DFT results

Crystal & Symmetry & Case & Method & Remark & Result \\
\hline
Fe$_{2}$GaVO$_{6}$ & #146 & start: HSE06 & G₀W₀@HSE06 & - & bandgap from single-shot GW on top of HSE06 2.23 eV; smallest direct QP gap between same-spin bands from one-shot GW on HSE06 2.31 eV; spin splitting of the conduction band edge (HSE06+G0W0) 1.76 eV; VBM spin splitting (G0W0, HSE06 starting point) 1.76 eV \\
AlCrO$_{2}$ & #166 & - & DFT-HSE06 & - & calculated electronic band gap 0.3 eV \\
Y$_{3}$Rh$_{2}$Ge & #63 & - & DFT-r2SCAN & - & E$_{form}$ -0.9 eV/atom \\
TiFe$_{4}$Si$_{3}$ & #123 & (113) face, nonmagnetic calculation & DFT-r2SCAN & - & specific surface energy 2.9 J/m² \\
RuCuZn$_{2}$ & #63 & - & DFT-r2SCAN & - & E$_{form}$ -0.1 eV/atom \\
Zr2(CN2)N2 & P63/mmc & - & DFT-r2SCAN & - & modulus of rigidity 33 GPa; modulus of elasticity in tension 92 GPa \\
Zn$_{3}$CoO$_{4}$ & #156 & double counting: following, kelvin: 600 & r2SCAN+DMFT at 600 K & - & magnetic-ion share of the DMFT DOS at the gap edge where that share is smaller (0 if gapless or if a wide band sets the gap) 0.00 % \\
Ti$_{2}$(CN$_{2}$)N$_{2}$ & #164 & - & r2SCAN+rVV10 & - & E$_{form}$ -0.9 eV/atom \\
ScZnPS & #156 & - & r2SCAN+rVV10 & - & total magnetic moment per atom 0.0 μB per atom \\
Ni3Cr4NbO12 & P1 & - & r2SCAN+U & - & bulk elastic modulus 206 GPa \\
HfTi$_{7}$ & #229 & (310) face & DFT-r2SCAN & perhaps lowered by a distortion & specific surface energy 1.9 J/m² \\
SrCuScF$_{6}$ & #1 & - & DFT-r2SCAN & the magnetic order is undecided & site magnetic moment (max.) 0.76 Bohr magnetons; saturation magnetisation μ_0M_s 0.04 T; unsigned degree of spin polarisation at E$_{F}$ 2 %; E(lowest non-FM order) − E(FM) 0.0 meV per magnetic atom \\
NiCrO$_{3}$ & #2 & - & r2SCAN+U & the magnetic order is undecided & site magnetic moment (max.) 1.69 Bohr magnetons; saturation magnetisation μ_0M_s 0.00 T \\
Mn$_{3}$FeAl$_{11}$ & #1 & - & DFT-r2SCAN & - & E$_{form}$ -0.2 eV/atom \\
RuCu$_{3}$Si$_{3}$ & #11 & - & DFT-r2SCAN & - & atomic volume 13 Å3/atom \\
InZr$_{2}$SiN$_{5}$ & #13 & - & DFT-r2SCAN & - & E$_{form}$ -1.3 eV/atom \\
Mn$_{2}$InWO$_{6}$ & #1 & - & r2SCAN+U & - & site magnetic moment (max.) 4.13 Bohr magnetons; saturation magnetisation μ_0M_s 0.00 T; E(lowest non-FM order) − E(FM) -27 meV per magnetic atom \\
BeB$_{2}$C$_{2}$ & #59 & - & DFT-r2SCAN & - & modulus of rigidity 163 GPa; modulus of elasticity in tension 386 GPa \\
Ca$_{4}$Nd$_{4}$Cu$_{3}$Al$_{2}$O$_{16}$ & #139 & - & DFT-r2SCAN & - & E$_{form}$ -2.8 eV/atom \\
MnTh$_{2}$N$_{4}$ & #139 & (001) face & DFT-r2SCAN & - & specific surface energy 1.4 J/m² \\
BiAl₃Te₆ & P1̄, no. 2 & - & r2SCAN+rVV10 & - & total magnetic moment per atom 0.0 μB per atom \\
ErZrSbO₅ & Pca2₁, no. 29 & - & r2SCAN+rVV10 & 4f moments left out & total magnetic moment per atom 0.0 μB per atom \\
BaCaVO(PO$_{4}$)$_{2}$ & #14 & - & r2SCAN+U & the magnetic order is undecided & site magnetic moment (max.) 0.72 Bohr magnetons; saturation magnetisation μ_0M_s 0.06 T; E(lowest non-FM order) − E(FM) 0.0 meV per magnetic atom \\
Ti$_{4}$Te$_{5}$ & #15 & - & r2SCAN+rVV10 & - & mass per unit volume 6.26 g cm⁻³; energy above the convex hull of competing phases 19 meV per atom; E$_{coh}$ per atom 4.42 eV/atom; N(E$_{F}$) 0.56 per eV per atom \\